DFT results

CaNi2Zn3 (P6/mmm, No. 191) (r2SCAN structure) was studied in HSE06, where its Sharvin conductance per unit area through the (0001) plane equals 0.755 ×10¹⁵ S/m², its Sharvin conductance per unit area through the (10-10) plane equals 0.515 ×10¹⁵ S/m², its Sharvin conductance per unit area through the (11-20) plane equals 0.504 ×10¹⁵ S/m² and its Sharvin conductance per unit area through the (10-11) plane equals 0.770 ×10¹⁵ S/m².
Within LAK, Hf6CoBi2 (P-62m, No. 189) (r2SCAN structure) is found to have a Sharvin conductance per unit area through the (0001) plane of 0.725 ×10¹⁵ S/m², a Sharvin conductance per unit area through the (10-10) plane of 0.170 ×10¹⁵ S/m², a Sharvin conductance per unit area through the (11-20) plane of 0.169 ×10¹⁵ S/m² and a Sharvin conductance per unit area through the (10-11) plane of 0.643 ×10¹⁵ S/m².
Within r2SCAN + spin-orbit coupling, HfMoGe (Pnma, No. 62) (r2SCAN structure, axes b < a < c) is found to have a Sharvin conductance per unit area through the (001) plane of 0.318 ×10¹⁵ S/m², a Sharvin conductance per unit area through the (100) plane of 0.311 ×10¹⁵ S/m², a Sharvin conductance per unit area through the (010) plane of 0.268 ×10¹⁵ S/m², a Sharvin conductance per unit area through the (110) plane of 0.284 ×10¹⁵ S/m², a Sharvin conductance per unit area through the (101) plane of 0.308 ×10¹⁵ S/m² and a Sharvin conductance per unit area through the (011) plane of 0.274 ×10¹⁵ S/m².
Within LAK, NbPd2 (Immm, No. 71) (remark: not checked against measurements) is found to have a Sharvin conductance per unit area through the (001) plane of 0.589 ×10¹⁵ S/m², a Sharvin conductance per unit area through the (100) plane of 1.04 ×10¹⁵ S/m², a Sharvin conductance per unit area through the (010) plane of 0.897 ×10¹⁵ S/m², a Sharvin conductance per unit area through the (110) plane of 1.01 ×10¹⁵ S/m², a Sharvin conductance per unit area through the (101) plane of 1.03 ×10¹⁵ S/m² and a Sharvin conductance per unit area through the (011) plane of 0.854 ×10¹⁵ S/m².
dinickel boride (I4/mcm, No. 140) was studied in r2SCAN (remark: not checked against measurements), where its Sharvin conductance per unit area through the (001) plane equals 1.10 ×10¹⁵ S/m², its Sharvin conductance per unit area through the (100) plane equals 0.819 ×10¹⁵ S/m², its Sharvin conductance per unit area through the (110) plane equals 0.882 ×10¹⁵ S/m², its Sharvin conductance per unit area through the (101) plane equals 1.04 ×10¹⁵ S/m², its Sharvin conductance per unit area through the (111) plane equals 1.02 ×10¹⁵ S/m² and its mean ballistic G/A, averaged over all planes equals 0.970 ×10¹⁵ S/m².
YCoSi2 (Cmcm, No. 63) (r2SCAN structure, axes c < a < b) was studied in LAK, where its Sharvin conductance per unit area through the (111) plane equals 0.683 ×10¹⁵ S/m².
Within r2SCAN + spin-orbit coupling, Lu3Pt4 (R-3, No. 148) (r2SCAN structure) is found to have a Sharvin conductance per unit area through the (0001) plane of 0.293 ×10¹⁵ S/m², a Sharvin conductance per unit area through the (10-10) plane of 0.273 ×10¹⁵ S/m², a Sharvin conductance per unit area through the (11-20) plane of 0.275 ×10¹⁵ S/m² and a Sharvin conductance per unit area through the (10-11) plane of 0.292 ×10¹⁵ S/m².
ZrCuSi (Pnma) (r2SCAN structure, axes b < a < c) was studied in LAK, where its Sharvin conductance per unit area through the (111) plane equals 0.367 ×10¹⁵ S/m².
Within HSE06, TlCu2S2 (I4/mmm, No. 139) (r2SCAN structure) is found to have a Sharvin conductance per unit area through the (001) plane of 0.167 ×10¹⁵ S/m², a Sharvin conductance per unit area through the (100) plane of 0.415 ×10¹⁵ S/m², a Sharvin conductance per unit area through the (110) plane of 0.394 ×10¹⁵ S/m², a Sharvin conductance per unit area through the (101) plane of 0.403 ×10¹⁵ S/m² and a Sharvin conductance per unit area through the (111) plane of 0.390 ×10¹⁵ S/m².
LiZrSe2 (P-3m1, No. 164) (r2SCAN structure) was studied in LAK (remark: the lattice has imaginary phonons at 295 K in one or more functionals), where its Sharvin conductance per unit area through the (0001) plane equals 0.179 ×10¹⁵ S/m², its Sharvin conductance per unit area through the (10-10) plane equals 0.521 ×10¹⁵ S/m², its Sharvin conductance per unit area through the (11-20) plane equals 0.520 ×10¹⁵ S/m² and its Sharvin conductance per unit area through the (10-11) plane equals 0.468 ×10¹⁵ S/m².
La2Al3Ge4 (Cmce, No. 64) (r2SCAN structure, axes a < c < b) was studied in PBEsol, where its Sharvin conductance per unit area through the (001) plane equals 0.242 ×10¹⁵ S/m², its Sharvin conductance per unit area through the (100) plane equals 0.340 ×10¹⁵ S/m², its Sharvin conductance per unit area through the (010) plane equals 0.168 ×10¹⁵ S/m², its Sharvin conductance per unit area through the (110) plane equals 0.328 ×10¹⁵ S/m², its Sharvin conductance per unit area through the (101) plane equals 0.330 ×10¹⁵ S/m² and its Sharvin conductance per unit area through the (011) plane equals 0.225 ×10¹⁵ S/m².
Within LAK, LiHg3 (P63/mmc, No. 194) (r2SCAN structure) is found to have a Sharvin conductance per unit area through the (0001) plane of 0.604 ×10¹⁵ S/m², a Sharvin conductance per unit area through the (10-10) plane of 0.478 ×10¹⁵ S/m², a Sharvin conductance per unit area through the (11-20) plane of 0.495 ×10¹⁵ S/m² and a Sharvin conductance per unit area through the (10-11) plane of 0.576 ×10¹⁵ S/m².
Within r2SCAN + spin-orbit coupling, Rh5B4 (P63/mmc, No. 194) (r2SCAN structure) is found to have a Sharvin conductance per unit area through the (0001) plane of 0.460 ×10¹⁵ S/m², a Sharvin conductance per unit area through the (10-10) plane of 0.444 ×10¹⁵ S/m², a Sharvin conductance per unit area through the (11-20) plane of 0.453 ×10¹⁵ S/m² and a Sharvin conductance per unit area through the (10-11) plane of 0.446 ×10¹⁵ S/m².
SrAu2Si2 (I4/mmm) (r2SCAN structure) was studied in LAK, where its Sharvin conductance per unit area through the (001) plane equals 0.567 ×10¹⁵ S/m², its Sharvin conductance per unit area through the (100) plane equals 0.509 ×10¹⁵ S/m², its Sharvin conductance per unit area through the (110) plane equals 0.488 ×10¹⁵ S/m², its Sharvin conductance per unit area through the (101) plane equals 0.513 ×10¹⁵ S/m² and its Sharvin conductance per unit area through the (111) plane equals 0.494 ×10¹⁵ S/m².
Within r2SCAN + spin-orbit coupling, Rh3Te8 (R-3, No. 148) (r2SCAN structure) (remark: without dispersion, so weakly bound layers or chains may lie too far apart) is found to have a Sharvin conductance per unit area through the (0001) plane of 0.101 ×10¹⁵ S/m², a Sharvin conductance per unit area through the (10-10) plane of 0.227 ×10¹⁵ S/m², a Sharvin conductance per unit area through the (11-20) plane of 0.226 ×10¹⁵ S/m² and a Sharvin conductance per unit area through the (10-11) plane of 0.196 ×10¹⁵ S/m².
Zr2Ni2Sn (P42/mnm, No. 136) (r2SCAN structure) was studied in r2SCAN, where its Sharvin conductance per unit area through the (001) plane equals 0.367 ×10¹⁵ S/m², its Sharvin conductance per unit area through the (100) plane equals 0.261 ×10¹⁵ S/m², its Sharvin conductance per unit area through the (110) plane equals 0.250 ×10¹⁵ S/m², its Sharvin conductance per unit area through the (101) plane equals 0.326 ×10¹⁵ S/m² and its Sharvin conductance per unit area through the (111) plane equals 0.309 ×10¹⁵ S/m².